Calculated properties

Ir₅SiSb₂ (I4/mcm, no. 140); r²SCAN; density 15.68 g/cm³; cohesive energy 5.54 eV/atom; states at Fermi level 0.74 per eV per atom
AcPd₂Ga (Pnma, no. 62); r²SCAN; density 10.03 g/cm³; energy above competing phases -8 meV/atom; cohesive energy 4.50 eV/atom; states at Fermi level 0.47 per eV per atom
NaNdTiO₄ (P4/nmm, no. 129); r²SCAN; density 5.14 g/cm³; energy above competing phases -2 meV/atom
Ca₂YNbO₆ (R3, no. 146); r²SCAN; density 4.35 g/cm³; energy above competing phases 20 meV/atom; cohesive energy 6.55 eV/atom
Na4SnO3 (Cc); r2SCAN+rVV10; density 3.30 g/cm³; energy above competing phases -23 meV/atom; cohesive energy 3.63 eV/atom
TlTaO₃ (Fd3̄m, no. 227); r2SCAN+rVV10; density 9.59 g/cm³; energy above competing phases -62 meV/atom; cohesive energy 6.36 eV/atom
antifluorite Li2Te (Fm-3m); r²SCAN; density 3.40 g/cm³; energy above competing phases -254 meV/atom; cohesive energy 3.00 eV/atom [expt.: density = 3.39 g/cm³ (fluorite, X-ray), cohesive energy = 2.97 eV per atom (heats of formation)]
BaYGa2 (Pmmn); PBE; density 4.97 g/cm³; energy above competing phases 52 meV/atom; cohesive energy 3.32 eV/atom; states at Fermi level 0.87 per eV per atom
HgSb2O6 (P-31m); optB86b-vdW; density 7.39 g/cm³; energy above competing phases -14 meV/atom
CaIr2Ge2 (I4/mmm); r2SCAN+rVV10; density 10.68 g/cm³; energy above competing phases -104 meV/atom; cohesive energy 5.83 eV/atom; states at Fermi level 0.25 per eV per atom
Ni₂GeTe (P3m1, no. 156); r²SCAN; density 7.13 g/cm³; energy above competing phases 251 meV/atom; cohesive energy 3.87 eV/atom; states at Fermi level 0.52 per eV per atom
CsPt2P2 (I4/mmm); r2SCAN+rVV10; density 8.13 g/cm³; energy above competing phases 135 meV/atom; cohesive energy 4.57 eV/atom; states at Fermi level 0.41 per eV per atom
TiSiTe (P4/nmm, no. 129); r2SCAN+D4; density 5.55 g/cm³; energy above competing phases 11 meV/atom; states at Fermi level 0.32 per eV per atom
CaThZr2Sb2 (Pmma); r2SCAN+rVV10; density 7.21 g/cm³; energy above competing phases 75 meV/atom; cohesive energy 5.15 eV/atom; states at Fermi level 0.54 per eV per atom
K₁₃Mg(PO₄)Te₆ (R3̄m, no. 166); r²SCAN; density 2.52 g/cm³; energy above competing phases 8 meV/atom; cohesive energy 3.28 eV/atom
Sr₂(PO₄)I (P2₁/c, no. 14); r²SCAN; density 4.13 g/cm³; cohesive energy 5.40 eV/atom